Calculated properties

Hg$_2$Cd$_2$TeSe$_3$ [P-4m2, tetragonal], (001) surface | r2SCAN+rVV10 | surface energy γ 0.25 J/m^2
Cd$_{14}$SnTe$_{16}$ [P-42m, tetragonal], (103) surface | r2SCAN+rVV10 | surface energy γ 0.42 J/m^2
SiBCP [Pmm2, orthorhombic], (172) surface | r2SCAN+rVV10 (remark: may be polar) | surface energy γ 2.67 J/m^2
CaCuGe3 [Pm-3n], (100) surface | DFT-r2SCAN (remark: perhaps lowered by a distortion) | surface energy γ 0.45 J/m^2
Al2TeS2 [I41md], (100) surface | r2SCAN+rVV10 | surface energy γ 0.72 J/m^2
UCo2B2 [I4/mmm], (116) surface | DFT-r2SCAN | surface energy γ 2.28 J/m^2
Cu6SnO8 [Fm-3m], (110) surface | r2SCAN+U | surface energy γ 0.96 J/m^2
CuAsS2 [Pnma], (015) surface | r2SCAN+rVV10 | surface energy γ 0.39 J/m^2
BaSn2Bi [P4/mmm], (112) surface | r2SCAN+rVV10 (remark: perhaps lowered by a distortion) | surface energy γ 0.39 J/m^2
LiSrBiMoO6 [P21/m], (10-1) surface | DFT-r2SCAN | surface energy γ 0.39 J/m^2
Ru5Si [P-62m], (11-20) surface | DFT-r2SCAN | surface energy γ 2.37 J/m^2
Ba$_2$PdH$_4$ [P1, triclinic], (1-10) surface | r2SCAN+rVV10 | surface energy γ 0.71 J/m^2
RbBaCuSnSe$_4$ [I-4, tetragonal], (100) surface | DFT-r2SCAN | surface energy γ 0.20 J/m^2
Pt6CuSi [Fm-3m], (111) surface | DFT-r2SCAN | surface energy γ 1.54 J/m^2
Li$_2$Ta$_5$Os$_3$Ir$_3$Al$_2$Sn$_3$ [C2, monoclinic], (110) surface | DFT-r2SCAN (remark: may be polar) | surface energy γ 2.13 J/m^2
BeGeP2 [I-42d], (001) surface | DFT-r2SCAN | surface energy γ 1.25 J/m^2
magnesium molybdate (MgMoO$_4$) [P-1, triclinic], (011) surface | r2SCAN+rVV10 | surface energy γ 0.57 J/m^2
AuReN$_2$ [P6$_3$/mmc, hexagonal], (0001) surface | DFT-PBEsol | surface energy γ 1.63 J/m^2
cobalt diantimonide (CoSb$_2$) [P2$_1$2$_1$2, orthorhombic], (110) surface, non-spin-polarized | DFT-r2SCAN | surface energy γ 1.11 J/m^2
B$_6$O$_3$N$_4$ [P31m, trigonal], (0001) surface | DFT-r2SCAN | surface energy γ 0.06 J/m^2
Mg3Pt5B [P63/mcm], (11-21) surface | DFT-r2SCAN | surface energy γ 1.17 J/m^2
Hg$_2$Zn$_2$Se$_3$S [C2, monoclinic], (110) surface | r2SCAN+rVV10 | surface energy γ 0.44 J/m^2
Hf$_3$IrPtCuInSnSb [P3m1, trigonal], (0001) surface | DFT-r2SCAN | surface energy γ 1.58 J/m^2
Zn$_{16}$S$_{15}$ [I-43m, cubic], (100) surface | DFT-r2SCAN | surface energy γ 0.88 J/m^2